Computed values

Calculations on BaMgZnI6 (space group Pc, No. 7) with r²SCAN+rVV10 yield a magnetization M of 0.00 μ_B/atom. With r2SCAN, we obtain for Sr3O(CO4) (space group I4/mcm) a magnetization M of 0.00 μ_B/atom. Calculations on CuSbS2 (space group C2/m, No. 12) with PBE yield a magnetization M of 0.00 μ_B/atom. Calculations on InGeBO5 (space group C2/c, No. 15) with r2SCAN yield a magnetization M of 0.00 μ_B/atom. Calculations on ilmenite AgSbO3 (space group R-3) with r2SCAN yield a magnetization M of 0.00 μ_B/atom. With BEEF-vdW, we obtain for MgRhIn2 (space group Fm-3m, No. 225) a magnetization M of 0.00 μ_B/atom. Calculations on NaScGaF7 (space group C2, No. 5) with r2SCAN yield a magnetization M of 0.00 μ_B/atom. With r2SCAN, we obtain for CsNaPd4As4 (space group Pmc21, No. 26) a magnetization M of 0.00 μ_B/atom. With r²SCAN+U, we obtain for Mn7SiO12 (space group I41/acd) (remark: the magnetic order is undecided) a magnetization M of 1.45 μ_B/atom. Calculations on CuHgCl3 (space group P21/m, No. 11) with r²SCAN+rVV10 yield a magnetization M of 0.00 μ_B/atom. Calculations on CsThAu4 (space group P6/mmm) with r2SCAN yield a magnetization M of 0.00 μ_B/atom. Calculations on Sr3Ca3IrPt2 (space group P-62m, No. 189) with r2SCAN yield a magnetization M of 0.00 μ_B/atom. With r²SCAN+rVV10, we obtain for Cs3LuAs2 (space group Ibam, No. 72) a magnetization M of 0.00 μ_B/atom. Calculations on Ca3TeO6 (space group P21/c) with r2SCAN yield a magnetization M of 0.00 μ_B/atom. With r2SCAN, we obtain for alpha-LiAlO2 (space group R-3m, No. 166) a magnetization M of 0.00 μ_B/atom. Calculations on Ir2Sb (space group Fd-3m) with PBE yield a magnetization M of 0.00 μ_B/atom.